Task: estimate the r2SCAN result for h-MnScO₃.
Answer: energy of formation -2.99 eV/atom

Q: What does r2SCAN give for a (010) slab of Al₃BN₄ [Cm, #8]?
A: The surface energy is 1.91 J/m2.

Task: estimate the r2SCAN result for Tc₂Si [I4/mmm, #139].
Answer: bulk modulus 298 GPa

Q: What does r2SCAN+rVV10 give for the (023) surface of Sm4InS2 [Cmcm]?
A: The surface energy is 1.11 J/m2.

Q: What does r2SCAN+rVV10 give for SrYSi₄N₇ [P6₃mc, #186]?
A: The shear modulus is 113 GPa and the Young's modulus is 283 GPa.

Task: estimate the ensemble Monte Carlo (on r2SCAN's valleys corrected by HSE06) result for LiCu2AsS4 [I-42m] (bands: hse06, direction: fastest, kelvin: 300, field: 100, length: 50).
Answer: electron mobility along the field by Monte Carlo 35 cm²/(V s)

Q: What does r2SCAN+rVV10 give for Ba₂MgP₂ [Cmc2₁, #36]?
A: The shear modulus is 25 GPa and the Young's modulus is 63 GPa.

Q: What does r2SCAN+rVV10 give for Pb₃SiTe₄ [Pm-3m, #221]?
A: The bulk modulus is 46 GPa.